First-principles data

compound & space group & theory & shear modulus of elasticity [GPa] & elastic modulus [GPa] \\
\hline
CdP4 & P41212 & r2SCAN+rVV10 & 33.4 & 86.2 \\